Computed values

Crystal & Case & Functional & Remark & Average BEC of Ba along a [e] & Average Born effective charge of Ba along the b axis [e] & ⟨Z*cc⟩ of Ba [e] & Average BEC of Ti along a [e] & Average Born effective charge of Ti along the b axis [e] & ⟨Z*cc⟩ of Ti [e] \\
\hline
perovskite-type BaTiO3 & -1% biaxial strain in the (001) film plane, Cm symmetry, axes of the pseudocubic cell with a ≤ b & PBEsol on r2SCAN+rVV10 geometries & not checked against measurements; functionals give different space groups & 2.77 & 2.77 & 2.85 & 6.63 & 6.64 & 5.62 \\